Computed values

[AM05] FeAuNi2 intermetallic (Pmma): theoretical band gap = 0.00 eV
[GGA-PBE] rubidium tungsten chloride Rb2WCl6 (Fm-3m): lowest optical phonon at the zone centre (negative if imaginary) = 39.83 cm⁻¹
[PET-OMat-S (machine-learned potential)] LiCrSSe (Cm): elastic Debye temperature = 351.4 K
[PBE+U] cesium manganese antimonide CsMnSb (P4/nmm): net magnetic moment = 0.00 μB per atom
[GGA-PBEsol] Nb3Al5 intermetallic (Pmmm), under biaxial strain of -1.5% in the (001) plane: density of states within about 0.2 eV of the Fermi level = 0.494 states/eV per atom, mean in-plane stress, positive in tension = -3.854 GPa
[MACE-MPA-0+D3(BJ) (machine-learned potential)] ordered MoS1.5Se0.5 (P2_1/m): volume = 18.3 Å³ per atom
[rSCAN] hafnium vanadium silicide HfV3Si8 (Amm2): volume = 13.8 Å³ per atom
[GGA-PBEsol] ordered TiGe0.25Si1.75 (C2), uniaxial strain ∥ [001]: +2.4%: density of states within about 0.4 eV of the Fermi level = 0.392 states/eV per atom
[PET-OMAD-S (machine-learned potential)] SrAuSi3 (I4mm), +2.25% biaxial strain in the (001) plane: energy relative to the unstrained cell = 6.861 meV/atom, mean in-plane stress, positive in tension = 2.732 GPa
[PET-MAD-S 1.6 (machine-learned potential)] BePbCTe (I2_12_12_1): formation energy = 0.56 eV per atom
[GGA-PBE] spinel FeCo2O4: net magnetic moment = 0.57 μB per atom [expt.: saturation moment per atom = 0.143 μB (spinel)]
[LAK] chromium nickel antimonide Cr3NiSb4 (P-3m1) (remark: doubtful: it includes the strain energy of another functional's geometry): formation energy = -0.04 eV per atom